{"formula": "RuO3(OH) on the Al/Ru-terminated (110) surface of RuAl", "xc": "r2SCAN+rVV10//rev-vdW-DF2", "remark": "the same calculation in rev-vdW-DF2 missed its lab check; the slab's lower magnetic state isn't used", "formation energy (against Ru(s), H2O(g) and H2(g)) [eV]": 0.11}
{"formula": "gas-phase conversion of VOCl3 to VO(CH3O)Cl2 via protonolysis by CH3OH with release of HCl", "xc": "PW6B95-D3(BJ)//ωB97X-D3(BJ)", "remark": "the same calculation in ωB97M-V missed its lab check on activation energies", "activation enthalpy at 298 K (from separated reactants, singlet path) [kJ/mol]": 37.4}
{"formula": "HfO2(-111) (monoclinic, hydroxylated, 2.3 terminal OH nm⁻² + 2.3 bridging OH nm⁻²)", "case": "F atom (bonded to C) of intact adsorbed CF2, surface coverage 0.76 nm⁻²", "xc": "r2SCAN+rVV10", "remark": "at best metastable, as a reacted form is lower; a bond of the surface opens", "bond length F-C [Å]": 1.36, "height above the adsorbate-free surface's top heavy atom [Å]": 1.0}
{"formula": "N_O defect near the interface between amorphous Al2O3 and the amorphous InGaZn4O7 beneath it", "case": "within a-InGaZn4O7, 2.2 Å beyond interface 1, first shell of 4 Zn", "xc": "HSE06", "remark": "one site in one model", "net spin moment (charge state +1) [μB]": 2, "length of the N atom's shortest bond, to Zn (charge state +1) [Å]": 2.013, "intrinsic atomic orbital (IAO) charge of the N atom (charge state +1) [e]": -0.89, "largest Hirshfeld spin of one atom, on N (charge state +1) [μB]": 1.40}
{"formula": "a-In-Zn-O (cation ratio In:Zn = 5:1)", "case": "O atom (bonded to 3 In and 1 Zn; 2.83 Å from the defect) at interstitial H (charge -1; as H on metal; nearest metals Zn at 1.8 Å, In at 2.0 Å, In at 3.3 Å, In at 3.3 Å and In at 3.4 Å)", "xc": "LAK on r2SCAN geometries", "remark": "such values missed their lab check; a learned potential made the glass; usually not the lowest form at this charge", "quadrupole coupling C_Q of ¹⁷O [MHz]": 3.42}
{"formula": "diffusion of the pair of substitutional Zn and a vacancy on Al sites along the Σ3 (111)[1-10] symmetric tilt grain boundary in CsCl-type IrAl", "xc": "r2SCAN", "remark": "not checked against measurements", "migration barrier (along [1-10]) [eV]": 1.17, "migration barrier (along [11-2]) [eV]": 1.17, "migration barrier in the easiest direction minus the bulk's [eV]": -1.41, "migration barrier in the easiest direction minus the bulk's, plus the segregation energy [eV]": 0.65}
{"formula": "magnesium monoxide", "case": "boron–boron complex (B_Mg–B_Mg), charge +1, spin 1/2, about C2 symmetry, nucleus: B with 3 O at 1.43 to 1.49 Å, 1 B at 1.82 Å and 3 Mg at 2.43 to 2.44 Å, part of the defect and with the most spin, mean of 2 alike", "xc": "HSE06", "remark": "this charge is never the stable one; in a test radical the isotropic part was over 25% off the all-electron value", "isotropic ¹¹B hyperfine coupling a [MHz]": 179, "axial ¹¹B hyperfine coupling b (A∥ = a + 2b) [MHz]": 28.4}
{"formula": "octafluorocyclobutane adsorbed on bare TiN(111), ending in Ti", "case": "molecularly adsorbed at 1.08 per nm²", "xc": "rev-vdW-DF2", "remark": "the same calculation in r2SCAN+rVV10 missed its lab check; at best metastable, as a reacted form is lower in r2SCAN+rVV10", "adsorption energy (negative if bound) [eV]": -0.24}
{"formula": "the aqueous equilibrium [MoO2(C2O4)2]²⁻ + C2H2O4 ⇌ [MoO2(C2HO4)2(C2O4)]²⁻", "case": "ligand, in any protonation state: oxalate", "xc": "r2SCAN-D4/SMD//B3LYP-D4 with 12 explicit outer waters", "remark": "not checked against measurements, and ωB97M-V/SMD's mean absolute error on binding constants is 2.5 log units", "log10 of the equilibrium constant at 25 °C": -6.0}
{"formula": "gaseous GaH3(AsH3)", "case": "name: (arsine)trihydridogallium", "xc": "binary-encounter-Bethe (BEB) theory on G0W0 levels//ωB97X-D3(BJ)", "remark": "not checked against measurements", "total electron-impact ionization cross section at 12 eV [Å²]": 0.565, "total electron-impact ionization cross section at 15 eV [Å²]": 1.89, "total electron-impact ionization cross section at 20 eV [Å²]": 4.43, "total electron-impact ionization cross section at 30 eV [Å²]": 7.55, "total electron-impact ionization cross section at 50 eV [Å²]": 9.64, "total electron-impact ionization cross section at 70 eV [Å²]": 9.82}
{"formula": "cleavage of hydrogen from surface-bound CH2NH2, with CH2NH and H both staying adsorbed, on Mo5Si3(110) terminated by silicon", "xc": "rev-vdW-DF2", "remark": "not checked against measurements", "reaction energy (each species adsorbed separately) [eV]": -0.69}
{"formula": "(110)-oriented GaP with a clean surface", "case": "etch step CH3Cl(g) → CH3 (on 1 P) + Cl (on 1 Ga) (CH3Cl breaking its C-Cl bond), surface area of 1.25 nm² per cell", "xc": "transition-state theory on HSE06-D3(BJ)//r2SCAN+rVV10", "remark": "not checked against measurements", "log10 of the rate of crossing the barrier in s⁻¹ (from the gas at 1 Torr, per free site, 25 °C)": -1.5, "log10 of the rate of crossing the barrier in s⁻¹ (from the gas at 1 Torr, per free site, 250 °C)": -0.1, "log10 of the rate of crossing the barrier in s⁻¹ (from the gas at 1 Torr, per free site, 600 °C)": 0.8, "log10 of the rate constant of crossing the barrier in s⁻¹ (from the adsorbed state, 25 °C)": -0.9, "log10 of the rate constant of crossing the barrier in s⁻¹ (from the adsorbed state, 250 °C)": 4.6, "log10 of the rate constant of crossing the barrier in s⁻¹ (from the adsorbed state, 600 °C)": 7.6}
{"formula": "gas-phase dissociative electron attachment e⁻ + SbMe2(tBu) → SbMe2 + tBu⁻", "xc": "PBE0-D3(BJ)//ωB97X-D3(BJ)", "remark": "not checked against measurements", "thermochemical threshold energy at 0 K [eV]": 2.27}
{"formula": "the reaction Mo(CH3C(CH2)(CH3)N)((CH3)3CN)(N(CH3)2)2* → Mo((CH3)3CN)(N(CH3)2)2* + CH3C(CH2)(CH3)N* on Mo/N-terminated β-Mo2N(001)", "xc": "r2SCAN+rVV10//rev-vdW-DF2", "remark": "this method puts whole depositions too far uphill", "reaction energy (each species adsorbed separately) [eV]": 0.05}
{"formula": "MoCl5 adsorbed at a hydroxylated β-Ga2O3(010) surface with 5.8 singly coordinated and 5.8 bridging OH per nm²", "case": "coverage 0.73 per nm², reacted: MoOCl5 (with O from the surface, on Ga)", "xc": "r2SCAN+rVV10", "remark": "not checked against measurements; other products may be lower", "reactive adsorption energy from the gas (negative if exothermic) [eV]": -2.67}
{"formula": "interstitial H near the interface of SiO2 on relaxed Si0.25Ge0.75(001)", "case": "8.7 Å into the Si0.25Ge0.75 from interface 1, bonded to 1 Ge + 1 Si at charge +1, bonded to 1 Si at charge -1", "xc": "HSE06", "remark": "one site in one model; its depth differs with its charge; this method missed its lab check", "transition level above valence band of Si0.25Ge0.75 (+1/-1) [eV]": 0.42, "transition level below conduction band of Si0.25Ge0.75 (+1/-1) [eV]": 0.41, "transition level above valence band of amorphous SiO2 (+1/-1) [eV]": 4.79, "transition level below conduction band of amorphous SiO2 (+1/-1) [eV]": 2.68}
{"formula": "IGZO", "sg": "R3m, #160", "case": "phosphorus-for-gallium substitution, ordered structure, +2 charge state", "xc": "PBEsol (partly with r2SCAN force constants) + T-matrix", "remark": "not checked against measurements; the defect's scattering is probably a little low; a charged defect's resonance can depend on the cell's size; the real, disordered material conducts heat much less well", "lowest resonant phonon-scattering frequency (sharp or broad, from the scattering phase shifts) [THz]": 4.3}
{"formula": "Al7BN8", "sg": "Cm", "case": "K on B's site, an ordered alloy", "xc": "DD-RSH-CAM", "remark": "not converged with the cell's size", "transition level above valence band (-1/-2) [eV]": 2.06, "transition level below conduction band (-1/-2) [eV]": 3.83}
{"formula": "4H-carborundum", "sg": "P6_3mc, #186", "case": "hydrogen–oxygen complex (H_i–O_i), N↑ − N↓ equivalent to 1 μB at q = 0 and 0 μB at q = -1, higher-lying local minimum at q = 0", "xc": "r2SCAN", "remark": "one charge is never the lowest (negative U); such values missed their lab check", "effective phonon energy (charge 0, along the 0/-1 configuration coordinate) [meV]": 69, "relaxation energy (charge -1, from the geometry of charge 0) [eV]": 0.55, "Huang Rhys factor (charge -1, from the geometry of charge 0)": 6.1, "effective phonon energy (charge -1, along the 0/-1 configuration coordinate) [meV]": 85, "emission width at 0 K (electron capture at charge 0) [eV]": 0.56}
{"formula": "cyclo[CH2CH2CH2CH2CH2] surface species on platinum (111)", "xc": "detailed balance with unit sticking on r2SCAN+rVV10//rev-vdW-DF2", "remark": "the same calculation in rev-vdW-DF2 missed its lab check on binding energies", "log10 of the desorption rate constant in s⁻¹ (200 °C)": 7.6, "log10 of the desorption rate constant in s⁻¹ (300 °C)": 9.0, "log10 of the desorption rate constant in s⁻¹ (400 °C)": 10.0}
{"formula": "bare Ir(111) surface", "case": "ordered monolayer of the thiol C12H10S (R-SH → RS* + ½ H2, R = biphenyl-4-yl), areal density 4.49 nm⁻², 2-molecule supercell", "xc": "r2SCAN+rVV10 on rev-vdW-DF2 geometries", "remark": "not checked against measurements; a thicker slab probably binds a little more strongly", "reaction energy per molecule (from the uncoated surface and the gas, negative if favourable) [eV]": -2.29}
{"formula": "180° domain wall parallel to (21-30) in AgI (wurtzite, P6_3mc)", "case": "stepped IDB* (a kink each 2½ cells), propagating through movement of those kinks", "xc": "PBEsol", "remark": "not checked against measurements; the functionals may have ended in unlike forms of the wall; a lower form on the path isn't counted", "wall energy [mJ/m²]": 13}
{"formula": "NbAl3", "sg": "I4/mmm", "case": "dissolved Fe, rich limits set by the pure elements or spontaneous vacancies, ignoring other compounds", "xc": "RPBE on r2SCAN geometries", "remark": "the same calculation in r2SCAN missed its lab check", "equilibrium activation energy of diffusion by Al vacancies, from its most stable site (Nb-rich) [eV]": 2.61, "equilibrium activation energy of diffusion by Al vacancies, from its most stable site (Al-rich) [eV]": 4.62}
{"formula": "amorphous In-Ga-Zn oxide (In:Ga:Zn = 1:4:1)", "case": "O atom (neighbours Ga at 1.86 Å (which has 4 O), Ga at 1.92 Å (5 O), In at 2.09 Å (5 O)), defect-free, quenched sample 2, 1 eV broadening, energy scale calibrated to ZnO's measured peak", "xc": "r2SCAN with a full core hole", "remark": "such values missed their lab check; a learned potential made the glass", "onset of the O K-edge absorption (where the cross-section reaches 0.25 Mb) [eV]": 532.56, "centroid of the O K-edge absorption (over 528 to 548 eV) [eV]": 538.63, "peak energy of the O K-edge absorption (1st of 2 peaks) [eV]": 533.6, "peak energy of the O K-edge absorption (2nd of 2 peaks) [eV]": 536.7}
{"formula": "wurtzite BeO", "sg": "P63mc", "case": "Li on Be's site next to a vacancy of Be, in its lowest form at each charge", "xc": "r2SCAN", "remark": "the pair may not be bound; not checked against measurements", "lowest principal value of the elastic dipole (positive if it expands the crystal) (charge -2, Fermi level at the valence band top) [eV]": -2.8, "middle principal value of the elastic dipole (positive if it expands the crystal) (charge -2, Fermi level at the valence band top) [eV]": 19.6, "highest principal value of the elastic dipole (positive if it expands the crystal) (charge -2, Fermi level at the valence band top) [eV]": 19.9}
{"formula": "O2* → 2 O* on hfac-precovered Ru(0001) (1.3 hfac nm⁻²)", "case": "1.59 nm² cell, hfac: hexafluoroacetylacetonate", "xc": "harmonic transition-state theory on optB88-vdW//rev-vdW-DF2", "remark": "the same calculation in rev-vdW-DF2 missed its lab check on clean surfaces' barriers; an adsorbed state may be short-lived; it may split as it lands; no saddle was found on the path", "log10 of the forward rate constant in s⁻¹ (200 °C)": 12.9, "log10 of the forward rate constant in s⁻¹ (300 °C)": 13.0, "log10 of the forward rate constant in s⁻¹ (400 °C)": 13.1}
{"formula": "amorphous SiO2 with 4.1 F per nm²", "case": "etch step (*O)3SiF + HF(g) + HF(g) → (*O)2SiF2 + *OH + HF(g) (HF breaking the Si-O back bond, with a second HF as the proton's relay), at the Si that starts bonded to F at 1.56, O at 1.61, O at 1.62 and O at 1.64 Å, whose 1.64 Å bond breaks, 1.45 nm² cell", "xc": "r2SCAN+rVV10", "remark": "not checked against measurements; one patch of a glass that a learned potential made; one site of one small amorphous model; the surface is metastable, as it has a lower form", "co-adsorption energy of both molecules before reaction (negative if bound) [eV]": -0.88, "reaction energy (from the separated reactants to the separated products) [eV]": -1.23, "reaction energy (from the separated reactants to the separated products, at the best site found) [eV]": -1.32, "reaction energy (from the separated reactants to the adsorbed products, before desorption) [eV]": -1.64, "desorption energy of the gaseous product [eV]": 0.41}
{"formula": "a-In-Zn-O (cation ratio In:Zn = 2:1)", "case": "In atom (bonded to 6 O; to 5 O without the defect; 3.00 Å from the defect) at interstitial H (charge -1; as a hydroxyl; nearest metals Zn at 2.4 Å, Zn at 2.5 Å, In at 2.7 Å, In at 2.8 Å and In at 3.0 Å)", "xc": "LAK on r2SCAN geometries", "remark": "such values missed their lab check, which had only other elements; a learned potential made the glass; metals trap two of the electrons, and in HSE06 such forms are almost never as stable as charge +1; includes a lasting rearrangement of the glass", "quadrupole coupling C_Q of ¹¹⁵In [MHz]": -167}
{"formula": "intermediate of the gas-phase reaction CoCp2 + Si(OH)3(Si(OH)3) → Co(Si(OH)3)Cp + Si(OH)3(cyclo[CHCHCHCHCH])", "case": "doublet, whose only reacting bonds are the old Co-C and the new Co-Si; second reactant: a molecular model of an oxygen vacancy, which is an Si-Si bond; surface modeled: silica", "xc": "ωB97X-D3(BJ)", "Si-C distance (bond that the reaction forms) [Å]": 2.54, "Si-C Mayer bond order (bond that the reaction forms)": 0.21}
{"formula": "aluminium nitride", "case": "rhenium-for-aluminum substitution, charge +3, spin 1/2, about Cs symmetry, nucleus: Al with 4 N at 1.85 to 1.99 Å, 3.13 Å from the atom with the most spin", "xc": "PBEsol on HSE06 geometries", "remark": "the isotropic part lacks core polarization", "isotropic ²⁷Al hyperfine coupling a [MHz]": 33.0, "axial ²⁷Al hyperfine coupling b (A∥ = a + 2b) [MHz]": 3.11}
{"formula": "normal Si-O bond in the near-interface region of SiO2 on the polar faces of Al0.25Ga0.75N", "case": "1.6 Å into the amorphous SiO2 from interface 1, the metal face, (0001), of Al0.25Ga0.75N against SiO2, total charge 0, reaction: Si-O + HF → Si-F + H-O", "xc": "HISS + transition-state theory with a kT/h prefactor", "remark": "one path at one site in one model; may include a change elsewhere in the stack; not checked against measurements", "log10 of the zero-point-corrected forward rate per second (at 125 °C)": -8.6, "log10 of the zero-point-corrected forward rate per second (at 400 °C)": 0.4, "log10 of the zero-point-corrected reverse rate per second (at 125 °C)": -24.4, "log10 of the zero-point-corrected reverse rate per second (at 400 °C)": -8.9}
{"formula": "threefold-coordinated Ga atom with one dangling bond and three N neighbours, near the interface between Al2SiO5 and GaN(0001)", "case": "0.9 Å into the GaN from interface 1, the Ga face, (0001), of GaN against Al2SiO5, total charge 0, reaction: among the atoms of Ga• + H2, a step that breaks H-H and forms Ga-H", "xc": "HSE06", "remark": "one path at one site in one model; not checked against measurements", "energy of the initial state relative to the neutral dangling bond alone and H2 in the gas [eV]": 1.10}